Simulation summary

Sc(C2H4)Cl2* → ScCl2* + C2H4* on Al3Sc(111); non-spin-polarized r2SCAN+rVV10//rev-vdW-DF2 in VASP (remark: the same calculation in rev-vdW-DF2 missed its lab check; these minima needn't be the lowest); forward energy barrier measured from the nearest reactant-side minimum along the reaction path: 0.409 eV; ETS − E(local minimum just after the TS): 0.029 eV
zinc blende Ge0.5Si0.5 in F-43m, no. 216, H_i defect, ordered host, defect in charge state -1; HSE (remark: from a small supercell, whose images affect the defect strongly); on-site force constant of H along the softest direction: 2.4 eV/Å²; on-site IFC of H (intermediate axis): 2.4 eV/Å²; maximum principal value of the onsite force-constant tensor Φii of the hydrogen atom: 7.2 eV/Å²
α-cristobalite SiO2(101) with 4.9 Q³ silanols per nm², reaction O-H* + Ru(EtCp)2 → O-Ru(EtCp)* + EtCpH (Ru(EtCp)2 = bis(ethylcyclopentadienyl)ruthenium) at a full inhibitor layer of (dimethylamino)trimethylsilane (bound by SiMe3(NMe2) + H* → SiC3H9* + C2H7N; 2.5 per nm²), less one molecule per cell,, supercell area of 1.63 nm²; r2SCAN+rVV10 (remark: not checked against measurements); ΔEr for forming the adsorbed products from the non-interacting reactants: 0.66 eV
gaseous MoO2(CH3O)F; ωB97X-D3(BJ); μ_tot: 3.67 D
Co substituting for Al at the Σ5 (310)[001] symmetric tilt grain boundary in RuAl with the CsCl structure, solute coverage of one atom per 0.84 nm²; RPBE (remark: not checked against measurements; the host has moments that may be an artifact); Δ(2γ_int) per solute atom in the Rice-Wang model, solute at its most stable site on either fracture surface (negative = embrittling): 0.28 eV
clean β-Si3N4(10-10) slab, Cl atom (in Cl2Hf; bonded to Hf) of reacted HfCl4 (split into Cl2Hf (on N and Si) and 2 × Cl (on Si)), surface concentration Γ = 0.76 nm⁻²; r2SCAN ΔSCF on r2SCAN+rVV10 geometries (remark: not checked against measurements; other products may be lower); Cl 2p3/2 binding energy shift relative to Cl bonded to Hf in gas-phase HfCl4: -1.03 eV; initial-state component of the Cl 2p3/2 binding energy shift with respect to Cl bound to Hf in gaseous HfCl4: 0.14 eV; core-hole screening part of the Cl 2p3/2 CLS relative to Cl bonded to Hf in an isolated HfCl4 molecule: -1.17 eV
Ti(OH)4(H2O)2(aq) + H⁺ + NO3⁻ = TiO(NO3)(OH)(H2O)3(aq) + H2O, ligand, in any protonation state: nitrate; ωB97M-V/C-PCM//B3LYP-D4 with no outer waters and a literature proton hydration energy (remark: not checked against measurements, and ωB97M-V/SMD's mean absolute error on binding constants is 8.1 log units); decimal logarithm of the equilibrium constant K at 25 °C: 1.0
amorphous InGaZnO4 (cooled at 3 K/ps), Zn atom (bonded to 4 O; to 5 O without the defect; 2.49 Å from the defect) at an O vacancy holding two H (charge +2; as one H on metal and a hydroxyl; the missing O was bonded to 1 In, 1 Ga and 2 Zn; nearest metals Ga at 1.9 Å, Zn at 2.1 Å, Zn at 2.5 Å, In at 2.6 Å and Ga at 3.5 Å); r²SCAN (remark: not checked against measurements; a learned potential made the glass; includes a lasting rearrangement of the glass; without the cell's charged background, about 0.2 eV higher per unit of positive charge; with the core hole its sign may differ); initial-state zinc 1s core-electron binding energy minus its mean value in the film without defects: 0.26 eV; Zn 1s BE shift (initial state only, same atom, defective minus pristine): 0.41 eV
vacuum-separated Hf0.5Zr0.5O2 (001) slab containing 7 cation planes and constructed from the non-centrosymmetric orthorhombic structure (space group Pca2_1), c-axis bulk polarization, alternating hafnium and zirconium planes, uncovered surfaces, face polarity assigned as cut; LDA on r2SCAN+rVV10 geometries (remark: not checked against measurements); E_rel of the parent crystal (reference: bulk monoclinic P21/c): 43.9 meV per cation
gas-phase reaction LaCl2(NHtBu) → LaCl2 + NHtBu; PBE0-D3(BJ) (remark: not checked against measurements); DH_298 (bond dissociation enthalpy): 384.1 kJ mol⁻¹; reaction entropy at 298 K and 1 bar: 171 J/(mol K)
gas-phase reaction Al(CH3)BrCl → AlCl + CH3Br; ωB97M(2)//PBE0-D3(BJ) (remark: the same calculation in ωB97M-V missed its lab check on main-group barriers; the program warned about an electronic state); enthalpy of activation at 298 K for a single step: 425.3 kJ mol⁻¹
4H-SiC(11-20) with all other sites capped by H, reaction SiHCl3(g) → SiHCl2* + Cl* (dissociative adsorption; SiHCl2 goes to the C atom and Cl to the Si atom) at two bonded surface atoms (bare Si and bare C), surface supercell of 1.07 nm²; transition-state theory on RPBE//r2SCAN+rVV10 (remark: r2SCAN+rVV10 missed its lab check on barriers); log10 of the reaction rate per free site in s⁻¹ from the gas at 1 Torr and 1100 °C: -1.5; log10 of the reaction rate per free site in s⁻¹ from the gas at 1 Torr and 1350 °C: -1.0; log10 of the reaction rate per free site in s⁻¹ from the gas at 1 Torr and 1600 °C: -0.6
alpha-ThSi2-type LaGe2, geometry optimized at the r²SCAN level; r²SCAN; ballistic-limit conductance per cross-sectional area, current crossing the (001) plane: 0.414 ×10¹⁵ S/m²; ballistic-limit conductance per cross-sectional area, current crossing the (100) plane: 0.348 ×10¹⁵ S/m²; ballistic-limit conductance per cross-sectional area, current crossing the (110) plane: 0.377 ×10¹⁵ S/m²; ballistic-limit conductance per cross-sectional area, current crossing the (101) plane: 0.361 ×10¹⁵ S/m²; ballistic-limit conductance per cross-sectional area, current crossing the (111) plane: 0.383 ×10¹⁵ S/m²
a free-standing (001) film of 6 cation layers cut from polar orthorhombic (Pca21) ZrO2, polar axis c, with 1 × (O replaced by NH) on each face per 27 Å² cell, faces named by its polarization as cut; HSE06 on r2SCAN+rVV10 geometries (remark: not checked against measurements; the film left that phase as it relaxed, and what it became depends on the search; sensitive to the arrangement of H; the k-mesh can miss a band edge); ionization potential E_vac − E_VBM at the positively polarized surface: 6.06 eV; ionisation potential at the negatively polarised face: 6.06 eV; EA of the positively polarized surface: 2.07 eV; E_vac − E_CBM at the negative polar face: 2.07 eV; theoretical electronic band gap (counting any surface states): 3.99 eV
gas-phase dissociation SnCl2(OEt) → SnCl(OEt) + Cl; B2GP-PLYP-D3(BJ)//ωB97X-D3(BJ) (remark: not checked against measurements); BDE(0 K): 1.70 eV
the gas-phase dissociative ionization e⁻ + CuF(vtms) → CuF + SiMe3(vinyl)⁺ + 2 e⁻, vtms: vinyltrimethylsilane; r2SCAN-D4//ωB97X-D3(BJ) (remark: not checked against measurements); minimum energy thermochemically required for the reaction at 0 K: 11.21 eV
gas-phase dissociative ionization e⁻ + BH2(NHMe) → BH(NHMe) + H⁺ + 2 e⁻; r2SCAN-D4//ωB97X-D3(BJ) (remark: not checked against measurements); minimum energy thermochemically required for the reaction at 0 K: 17.90 eV
bare Co(0001), ordered monolayer of the carboxylic acid C5H10O2 (R-COOH → RCOO* + ½ H2, R = butyl), 3.81 molecules per nm², 1 per cell; BEEF-vdW on rev-vdW-DF2 geometries (remark: not checked against measurements); SAM formation energy per molecule vs the unfunctionalized surface and gas-phase precursor (negative if exothermic): -0.97 eV; work function of the bare surface: 5.13 eV
gas-phase dissociative electron attachment e⁻ + Ru(EtCp)2 → Ru(EtCp)⁻ + EtCp; ωB97M-V//ωB97X-D3(BJ) (remark: not checked against measurements; a ground state's spin is unsure); minimum energy thermochemically required for the reaction at 0 K: 5.53 eV
AlN(10-10) with Al-NH2 and N-H surface groups, one on each top Al and N atom, reaction N-H* + HfCl4 → N-HfCl3* + HCl (first ligand exchange), surface supercell of 0.93 nm²; ωB97M-V//r2SCAN+rVV10 (remark: r2SCAN+rVV10 missed its lab check on barriers; other bonds change too); activation barrier relative to the adsorbed state: 0.95 eV; transition-state energy relative to the separated reactants: -1.45 eV; Ea,rev (from an intermediate): 0.61 eV; energetic span δE, max(Ej − Ei) with state j after state i, desorption included: 1.79 eV
Si, Ca_i defect, charge +1, spin 1/2, about C3v symmetry, nucleus: Si with 4 Si at 2.36 Å, 7.07 Å from the atom with the most spin, mean of 3 alike; DD-PBE0 on HSE06 geometries (remark: probably depends on the cell's size); net spin within the atom's Voronoi cell: 0.002 electrons
the reaction Rh(cod)Cp(g) + 26 HCOOH(g) → Rh(s) + 39 CO(g) + 43/2 H2(g) + 13 H2O(g), cod: 1,5-cyclooctadiene; optB88-vdW//rev-vdW-DF2 (remark: this method missed its lab check, putting depositions too far uphill); E_elec(products) − E_elec(reactants): 39.16 eV; reaction free energy at 200 °C with each gas at 1 bar: 0.86 eV; reaction free energy at 300 °C with each gas at 1 bar: -5.75 eV; reaction free energy at 400 °C with each gas at 1 bar: -12.37 eV
wurtzite-type Al0.75Sc0.25N with yttrium substituted on 8.33% of the cation sites, uniform switching path through layered-hexagonal, (0001) film, ε_biax = -2%, one quasirandom Al32Sc12Y4N48 cell; HSE06 on r2SCAN+rVV10 geometries; theoretical electronic band gap (at the transition state): 2.67 eV
bare Cu(111), (tert-butyl)(dimethylamino)dimethylsilane adsorbed, 0.88 nm² cell; r2SCAN+rVV10; nearest-neighbour distance from the molecule's H to surface Cu: 2.23 Å; q_Bader of the adsorbed molecule: 0.02 e
purple plague (AuAl2) in Fm-3m, r2SCAN structure; HSE06 + Boltzmann transport with a constant mean free path (remark: the same calculation in r2SCAN missed its lab check); initial slope dρ_H/dB of the ordinary Hall resistivity at 295 K (negative if electron-like): 1.94 ×10⁻¹⁰ m³/C
tetragonal P42/nmc phase of Hf0.5Zr0.5O2 with 1.56% of the O sublattice left vacant without charge compensation, zero stress, one Hf16Zr16O63 special quasirandom structure (SQS); HSE06 on r2SCAN+rVV10 geometries (remark: not checked against measurements); highest occupied level relative to that of the polar Pca2_1 phase, aligned at the anions: 0.22 eV; CBO with respect to the polar Pca21 phase, aligned at the anions: 0.08 eV
simulation model 2 of a non-crystalline SiO2 layer over non-crystalline InGaZnO4, O atom (bonded to 2 Si at 1.60 Å with an angle of 166°; 1.3 Å into the amorphous SiO2 from the interface) in a stack; HSE (remark: one small model of the interface); IAO partial charge on O in the ground state: -0.91 e
solid Ga(C9H22N3Si)(Me)2 (C9H22N3Si has SMILES [CH2-][Si](C)(C)C1N(C)CN(C)CN1C), P21/c molecular crystal with 4 formula units in the primitive unit cell; PBE0-D4//rev-vdW-DF2 (remark: the same calculation in rev-vdW-DF2 missed its lab check on differences between like compounds); energy of sublimation in the static-lattice approximation: 100.0 kJ mol⁻¹; enthalpy of sublimation at 298 K, estimated as the static sublimation energy minus 2RT: 95.1 kJ mol⁻¹; D4 term of the sublimation energy excluding zero-point and thermal effects: 104.1 kJ mol⁻¹
a parallel bilayer of InSe in AbbA BccB stacking, at -1% biaxial strain, sites lettered from the bottom, anions in capitals; HSE06 on r2SCAN+rVV10 geometries (remark: not checked against measurements); highest valence-band energy minus the top-side vacuum energy, at 0.19 of the way from the Γ point to the K point: -6.223 eV; layer-projected weight of the valence band maximum (VBM) on layer 1 from the bottom: 50 %; layer-projected weight of the valence band maximum (VBM) on layer 2 from the bottom: 50 %; E_CBM(Γ) − E_vac (top side): -4.164 eV; share of the CBM partial charge density in layer 1 from the bottom: 49 %; share of the CBM partial charge density in layer 2 from the bottom: 51 %
As2Se3 in C2/m, no. 12, W_i defect; DD-RSH-CAM (remark: a lower state may be missing; spin-orbit coupling matters here, and is left out; less sure for a partly filled d or f shell; this method missed its lab check); (+4/+2) transition level above the valence band: 0.45 eV; (+4/+2) transition level below the conduction band: 0.49 eV
gas-phase addition reaction of MoO2I2 with BH3 giving MoH(O)(BH2O)I2; ωB97X-D3(BJ); internuclear distance R(B-H) of the ruptured bond in the reaction product: 4.34 Å; Mayer bond index for the cleaved B-H bond in the product: 0.00; newly formed Mo–H bond distance in the product: 1.66 Å; Mayer bond order of the product's new molybdenum–hydrogen bond: 0.88; newly formed B–O bond distance in the product: 1.35 Å; Mayer bond order of the product's new boron–oxygen bond: 1.11
CaCu2Ge2 in I4/mmm, no. 139, geometry optimized at the r²SCAN level; r2SCAN + spin-orbit coupling + Boltzmann transport with a constant relaxation time (remark: the same calculation in r2SCAN missed its lab check on Hall coefficients for a constant mean free path); normal Hall coefficient at 295 K (low field along a, negative for n-type conduction): 0.621 ×10⁻¹⁰ m³/C; normal Hall coefficient at 295 K in a weak magnetic field parallel to c (negative for n-type conduction): -0.430 ×10⁻¹⁰ m³/C; low-field ordinary Hall constant at 295 K, averaged over field directions (positive if hole-like): 0.271 ×10⁻¹⁰ m³/C